When KBaLaTi$_3$O$_9$ (space group Cm) is calculated with r2SCAN meta-GGA, the mass density is 5.39 g/cc and the cohesive energy E$_c$ is 6.46 eV atom⁻¹.

We ran r2SCAN+rVV10 on YSeI (space group Pmmn) and found that its average electron effective mass is 1.02 m_0.